{"compound": "α-cristobalite SiO2(101) slab with 4.9 single Si–OH groups per square nanometer of surface", "system": "reaction O-NbF4* + H2O → O-NbF3(OH)* + HF (co-reactant's ligand exchange; following O-H* + NbF5 → O-NbF4* + HF; the grafted Nb is bonded to one O and one OH of the surface), 1.63 nm² cell", "method": "HSE06-D3(BJ)//r2SCAN+rVV10 with a ωB97M-V cluster correction", "remark": "not checked against measurements", "adsorption energy before reaction (negative if bound) [eV]": -0.85, "reaction energy (from the separated reactants to the separated products) [eV]": 0.44, "reaction energy (from the separated reactants to the adsorbed products, before desorption) [eV]": 0.01, "desorption energy of the gaseous product [eV]": 0.43}